Crystal, Space group, System, Theory, Remark, Result
BaBi3, Pm-3m, -, DFT (LDA), -, volume per atom 32 Å^3/atom
wurtzite BeTe, P63mc, -, PBE+D3(BJ), doubtful, average electron effective mass 0.35 m0
TiMo2, I4/mmm, -, PET-MAD-S 1.6 (machine-learned potential), -, C44 63.31 GPa; isotropic Poisson ratio (VRH) 0.303; longitudinal wave velocity of the polycrystalline aggregate 5.589 km/s; vt (polycrystal) 2.972 km/s; Debye temperature from elastic constants 392.6 K
LiMg, P-6m2, on the lattice of LiPt, DFT-PBE, -, lowest Γ-point phonon frequency excluding acoustic modes (imaginary reported as negative) 213.2 cm⁻¹